Computed values

Calculations on cubic ScZr₃N₄ in Pm3̄m, cubic (compare: mixture) with BEEF-vdW yield a DFT formation energy E_form (BEEF-vdW) of -1.745 eV/atom, a BEEF-vdW ensemble standard deviation of the formation energy of 0.238 eV/atom, an ensemble error estimate for the energy with respect to the mixture of competing phases of 6 meV per atom and a fraction of ensemble samples in which its formation from the competing phases is energetically favourable of 53 %.